Simulation summary

PBE0-D3(BJ) gives the gas-phase reaction Ru(dmbd)(CO)3 → Ru(CO)3 + dmbd (dmbd: 2,3-dimethylbutadiene) a minimum Ru-C distance to the leaving ligand in the reactant of 2.183 Å, a max. Ru-C bond length, leaving ligand in reactant of 2.199 Å, a total Wiberg-Mayer bond index to the leaving ligand of 1.48, a total Bader charge of the departing ligand in the reactant complex of -0.27 e and an unrelaxed electronic dissociation energy of 547 kJ mol⁻¹.